compound & symmetry & theory & result \\
\hline
Nb6CrGa & Pm-3 & DFT-r2SCAN & absorption cross section per unit volume of a small sphere in water from 400 to 700 nm 11 μm²/μm³; absorption cross section per unit volume of a small sphere in water from 700 to 1350 nm 2.7 μm²/μm³ \\
BaSr₁₂Ag₆ & Im-3 & DFT-r2SCAN & magnetic moment at the Ba site -0.35 Bohr magnetons \\
Fr₂SnAs₂S₆ & P-3m1 & r²SCAN+rVV10 & electron effective mass in the ab plane 0.17 m_e; effective electron mass in the c direction 6.7 m_e \\
Zr₂PdPt & Amm2 & DFT-r2SCAN & calculated band gap 0.00 eV \\
ZnCr2TiO6 & R3 & r²SCAN+U & number of electrons in occupied 3d states per Zn atom 9.9; barycentre of the filled part of the Zn 3d band referenced to the valence band edge Ev -5.08 eV; number of electrons in occupied 3d states per Cr atom 4.1; barycentre of the filled part of the Cr 3d band referenced to the valence band edge Ev -2.32 eV; number of electrons in occupied 3d states per Ti atom 1.9; barycentre of the filled part of the Ti 3d band referenced to the valence band edge Ev -4.08 eV \\
Ag₄Au₇Zn & P-1 & DFT-r2SCAN & formation energy -0.04 eV/atom \\
Ni₂InGa & P4/mmm & DFT-r2SCAN & imaginary part of the interband dielectric function at 0.5 eV 13; imaginary part of the interband dielectric function at 0.75 eV 4.6; imaginary part of the interband dielectric function at 1 eV 4.0; imaginary part of the interband dielectric function at 1.25 eV 5.5; imaginary part of the interband dielectric function at 1.5 eV 9.2; imaginary part of the interband dielectric function at 2 eV 16 \\
Ni₉GaSi₂ & P4/mmm & DFT-r2SCAN & absorption cross section per unit volume of a small sphere in water from 400 to 700 nm 16 μm²/μm³; absorption cross section per unit volume of a small sphere in water from 700 to 1350 nm 2.4 μm²/μm³ \\
Sr₃CeTh₂N₆ & C2/m & DFT-r2SCAN & calculated direct gap Eg,dir with spin-orbit coupling included 1.08 eV \\
Cu₈Ga₂Si & C2/m & DFT-r2SCAN & bare conduction-electron plasma energy Ep 7.57 eV; lowest unscreened intraband plasma energy over electric-field directions 7.20 eV; lowest plasmon frequency 16.89 eV; Q_LSP (−ε′/ε″) at 633 nm 0.92; solar-weighted absorptance of an optically thick sample 25 %; VLT (10 nm film) 32 % \\
Ba₂CoF₆ & Cmce & r²SCAN+U & average partial charge on barium by Bader partitioning 1.72 e; average partial charge on cobalt by Bader partitioning 1.52 e; average partial charge on fluorine by Bader partitioning -0.83 e \\
Sr₃Mn₂WO₉ & P-3m1 & r²SCAN+U & nearest-neighbour bond length d(W–O) 1.91 Å; nearest-neighbour bond length d(Mn–O) 1.94 Å; nearest-neighbour bond length d(Sr–O) 2.68 Å \\